First-principles data

(101)-oriented alpha-cristobalite SiO2 with a surface concentration of 4.9 NH2/nm2, reaction N-H* + ZrCl4 → N-ZrCl3* + HCl (first ligand exchange), calculated in a cell of 1.63 square nanometers / r2SCAN+rVV10 (remark: this method missed its lab check on barriers; the surface is metastable, as it has a lower form) / activation energy from the adsorbed state: 1.12 eV / energy of the activated complex with the isolated reactants taken as zero: -0.59 eV / E_a,rev (from adsorbed products): 0.04 eV / overall energy barrier including desorption (largest rise from any state to a subsequent one): 1.40 eV
Si(100)-(2×1), with one H on each dimer atom, etch step (*Si)2SiF2 + HF(g) → (*Si)SiF3 + *SiH (HF breaking the Si-Si back bond; once the site has reacted with 1 HF), 1.18 nm² cell / RPBE//r2SCAN+rVV10 (remark: r2SCAN+rVV10 missed its lab check on barriers) / activation energy from the adsorbed state: 1.53 eV / relative energy of the transition state, with the separated reactants as zero: 1.55 eV / barrier height for the reverse reaction: 2.28 eV